Calculated properties

Crystal, Space group, Functional, Result
Rb2NaLiSe2, P-4m2, DFT (PBEsol), lowest optical phonon at the zone centre (negative if imaginary) 58.62 cm⁻¹; mean electronic relative permittivity 4.074; long-wavelength refractive index (mean over directions) 2.018; birefringence (extraordinary less ordinary index) -0.027
Ba2CaPbTe4, P2/m, DFT (PBEsol), lowest optical phonon at the zone centre (negative if imaginary) 37.91 cm⁻¹; mean electronic relative permittivity 8.249; long-wavelength refractive index (mean over directions) 2.872
WCu2Ni, Pmmm, DFT (LDA), energy of formation 0.24 eV/atom
BeCdHg3S5, R3m, DFT (PBEsol), shear modulus (Hill average) 15.68 GPa; Young's modulus (Hill average) 43.42 GPa; elastic constant C11 76.46 GPa; elastic constant C12 50.17 GPa; elastic constant C13 50.58 GPa; elastic constant C33 123.3 GPa